Calculated properties

1. InNbTaSi (space group P-3m1, No. 164): MGGAC density of states within about 0.2 eV of the Fermi level 0.573 states/eV per atom
2. RhNiAgIr3 (space group Amm2): PBEsol density of states within about 0.2 eV of the Fermi level 1.366 states/eV per atom
3. L21 FeCo<sub>2</sub>Si: optPBE-vdW (remark: doubtful: the average over energy may be far from the value at the Fermi level itself, and can even change the other way) density of states within about 0.2 eV of the Fermi level 1.216 states/eV per atom
4. Au3In2 (space group P-3m1), +1.6% biaxial strain in the (10-10) plane: PBEsol+D3(BJ) density of states within about 0.2 eV of the Fermi level 0.288 states/eV per atom
5. FePS4 (space group C2/m): LDA density of states within about 0.2 eV of the Fermi level 0.426 states/eV per atom, spin polarisation near the Fermi level -96.37 %, largest spin moment on one atom 0.962 μB
6. Sn<sub>2</sub>GePb (space group I-42d, No. 122), +1.5% strain along [001], no Poisson relaxation: LDA density of states within about 0.2 eV of the Fermi level 0.127 states/eV per atom
7. HfZrI4Cl2 (space group C2), -1% biaxial strain in the (001) plane: LDA (remark: doubtful) density of states within about 0.2 eV of the Fermi level 0.479 states/eV per atom
8. Ga<sub>3</sub>RhIr<sub>2</sub>Zr<sub>3</sub> (space group P-62m, No. 189): HSE06 density of states within about 0.2 eV of the Fermi level 0.411 states/eV per atom